Calculated properties

When Ba3Al3N5 [P-1] is calculated with the study of doping limits (r2SCAN, against HSE06's band edges), the E_CBM − E_pin for n-type doping is 0.35 eV, the Fermi-level limit for hole doping, measured upward from the top of the valence band is 0.60 eV and the lower of the n-type and p-type doping limits is 0.35 eV.
We ran the study of doping limits (r2SCAN+rVV10, against HSE06's band edges) on GeSb4Se7 [P-3m1] and found that its E_CBM − E_pin for n-type doping is 0.33 eV.
We ran the study of doping limits (r2SCAN, against HSE06's band edges) on ordered Ga0.75Al0.25N [Cm, no. 8] and found that its E_CBM − E_pin for n-type doping is -0.84 eV, its Fermi-level limit for hole doping, measured upward from the top of the valence band is 0.30 eV and its max(n-type doping limit below CBM, p-type doping limit above VBM) is 0.30 eV.
We ran the study of doping limits (r2SCAN+rVV10, against HSE06's band edges) on Bi4GeTe7 [P-3m1] and found that its E_CBM − E_pin for n-type doping is 0.526 eV and its Fermi-level limit for hole doping, measured upward from the top of the valence band is 0.38 eV.
When S4SiZn2 [I-42m, no. 121] is calculated with the study of doping limits (r2SCAN, against HSE06's band edges), the E_CBM − E_pin for n-type doping is 1.21 eV, the Fermi-level limit for hole doping, measured upward from the top of the valence band is 0.69 eV and the max(n-type doping limit below CBM, p-type doping limit above VBM) is 1.21 eV.
We ran the study of doping limits (r2SCAN, against HSE06's band edges) on Ho2HgO4 [C2/m] and found that its E_CBM − E_pin for n-type doping is 0.92 eV and its Fermi-level limit for hole doping, measured upward from the top of the valence band is 1.03 eV.
We ran the study of doping limits (r2SCAN+rVV10, against HSE06's band edges) on LiInS2 [Pna21] and found that its E_CBM − E_pin for n-type doping is 0.01 eV, its Fermi-level limit for hole doping, measured upward from the top of the valence band is 0.85 eV and its max(n-type doping limit below CBM, p-type doping limit above VBM) is 0.85 eV.
We ran the study of doping limits (r2SCAN+rVV10, against HSE06's band edges) on Rb3SmP2S8 [P21] and found that its E_CBM − E_pin for n-type doping is 0.73 eV.
We ran the study of doping limits (r2SCAN+rVV10, against HSE06's band edges) on AgGaSe4Sn [I-4, no. 82] and found that its E_CBM − E_pin for n-type doping is 0.592 eV and its Fermi-level limit for hole doping, measured upward from the top of the valence band is 0.48 eV.
We ran the study of doping limits (r2SCAN, against HSE06's band edges) on MgCdZn2S4 [I-42m] and found that its E_CBM − E_pin for n-type doping is -0.08 eV and its Fermi-level limit for hole doping, measured upward from the top of the valence band is 0.08 eV.
When Ca2O3Sr [P-3m1, no. 164] is calculated with the study of doping limits (r2SCAN, against HSE06's band edges), the E_CBM − E_pin for n-type doping is 0.11 eV and the Fermi-level limit for hole doping, measured upward from the top of the valence band is 0.09 eV.
When Mg4Te3Se [Pmn21] is calculated with the study of doping limits (r2SCAN+rVV10, against HSE06's band edges), the E_CBM − E_pin for n-type doping is -0.17 eV.